HSE06 gives zirconium selenite [P-3, trigonal] a calculated band gap of 5.12 eV.

r²SCAN+rVV10 predicts that B2 thallium chloride has a calculated band gap of 2.36 eV. Measurements on TlCl (Pm-3m) find a band gap of 3.2 eV (cubic).

r2SCAN predicts that Sc3HgC (scandium mercury carbide) [Pm-3m, cubic] has a calculated band gap of 0.00 eV.

r2SCAN predicts that RaZr4S8 [R3m] has a calculated band gap of 0.00 eV.